| Compound | Symmetry | Functional | Volume [Å³/atom] |
|---|---|---|---|
| CoNiIrSi6 | Imm2 | LDA | 13.4 |